First-principles data

PBE run on tetragonal WSi2 (space group I4/mmm) finished: volumetric mass density = 9.714 g cm⁻³, mean NN distance = 2.613 Å, unit cell dimension a = 3.229 Å, unit-cell parameter c = 7.868 Å, minimum distance from W to any other atom = 2.629 Å; vs experimental value: density 9.8 g/cm³, a = 3.2, c = 7.81 Å (C11b)
rev-vdW-DF2 run on B8N7Sb (space group Fmm2) finished: volumetric mass density = 3.039 g cm⁻³, mean NN distance = 1.524 Å, unit cell dimension a = 5.382 Å, cell parameter along the b axis = 13.34 Å, unit-cell parameter c = 9.323 Å, mean distance d_avg of the 3 nearest atoms from the Sb site = 1.862 Å
PBEsol run on AlPtMo6 (space group Pm-3), +1.5% uniaxial strain along [110] finished: volumetric mass density = 10.91 g cm⁻³, mean NN distance = 2.513 Å, shortest Mo–X distance (X in the first shell) = 2.421 Å, maximum first-shell Mo–neighbour separation r_max = 3.069 Å, mean lateral strain ε_lat = -0.449 %
PBEsol run on H12CrP4Cl2I (space group C2/m) finished: volumetric mass density = 1.805 g cm⁻³, mean NN distance = 1.622 Å, unit cell dimension a = 10.60 Å, cell parameter along the b axis = 9.346 Å, unit-cell parameter c = 7.656 Å, ∠(a, c) of the conventional cell = 110.6 degrees
PBEsol run on Ni2RuIrSi4 (space group Pm) finished: volumetric mass density = 8.498 g cm⁻³, mean NN distance = 2.344 Å, unit cell dimension a = 5.483 Å, cell parameter along the b axis = 3.000 Å, unit-cell parameter c = 6.213 Å, ∠(a, c) of the conventional cell = 90.55 degrees
PBEsol run on TaBiO4 (space group C2/c) finished: volumetric mass density = 9.613 g cm⁻³, mean NN distance = 1.999 Å, unit cell dimension a = 7.081 Å, cell parameter along the b axis = 11.17 Å, unit-cell parameter c = 5.048 Å, ∠(a, c) of the conventional cell = 128.2 degrees; vs experimental value: TaBiO4 (phase not stated): density 9.149 g/cm³ (from XRD lattice parameters)
PBE run on GeSi5C6 (space group P31m) finished: volumetric mass density = 3.664 g cm⁻³, mean NN distance = 1.901 Å, unit cell dimension a = 5.398 Å, unit-cell parameter c = 5.120 Å, mean distance d_avg of the 4 nearest atoms from the Ge site = 1.985 Å
PBEsol run on NbN (space group P6_3mc) finished: volumetric mass density = 6.904 g cm⁻³, mean NN distance = 1.970 Å, unit cell dimension a = 3.154 Å, unit-cell parameter c = 5.969 Å, minimum distance from Nb to any other atom = 1.970 Å; vs experimental value: NbN (δ, cubic, B1 (rock-salt), Fm-3m): density 8.2 g/cm³ (directly measured density)
PBE run on Sn2PdIn5 (space group Pmm2) finished: volumetric mass density = 7.603 g cm⁻³, mean NN distance = 2.996 Å, unit cell dimension a = 5.014 Å, unit-cell parameter c = 4.530 Å, mean distance d_avg of the 12 nearest atoms from the In site = 3.322 Å
LDA run on Ti3TaC4 (space group P-43m) finished: volumetric mass density = 6.047 g cm⁻³, mean NN distance = 2.024 Å, unit cell dimension a = 4.677 Å, mean distance d_avg of the 4 nearest atoms from the Ta site = 2.036 Å
PBEsol run on Hg2Ge (space group Fm-3m) finished: volumetric mass density = 11.03 g cm⁻³, mean NN distance = 2.851 Å, unit cell dimension a = 6.583 Å, mean distance d_avg of the 4 nearest atoms from the Hg site = 2.851 Å
PBE+D3(BJ) run on Cd2AsCl (space group R3m) finished: volumetric mass density = 4.766 g cm⁻³, mean NN distance = 2.615 Å, unit cell dimension a = 4.454 Å, unit-cell parameter c = 20.40 Å, mean distance d_avg of the 4 nearest atoms from the Cl site = 2.842 Å
PBE+D3(BJ) run on ordered Rb0.5K0.5O4Br (space group R3m) finished: volumetric mass density = 2.761 g cm⁻³, mean NN distance = 1.922 Å, unit cell dimension a = 5.597 Å, unit-cell parameter c = 27.43 Å, mean distance d_avg of the 3 nearest atoms from the K site = 3.248 Å
PBEsol run on Ca2AgGa (space group Amm2) finished: volumetric mass density = 4.160 g cm⁻³, mean NN distance = 2.899 Å, unit cell dimension a = 4.523 Å, cell parameter along the b axis = 4.087 Å, unit-cell parameter c = 11.13 Å, mean distance d_avg of the 9 nearest atoms from the Ga site = 3.056 Å
PBEsol run on Ni6SiGe2 (space group P-6) finished: volumetric mass density = 8.620 g cm⁻³, mean NN distance = 2.342 Å, unit cell dimension a = 6.488 Å, unit-cell parameter c = 2.777 Å, average first-shell bond length around the Ni site = 2.481 Å
PBE run on Pt4Fe3Mn (space group I4/mmm) (remark: not the ground state) finished: volumetric mass density = 14.69 g cm⁻³, mean NN distance = 2.700 Å, unit cell dimension a = 5.499 Å, unit-cell parameter c = 7.497 Å, mean distance d_avg of the 12 nearest atoms from the Pt site = 2.717 Å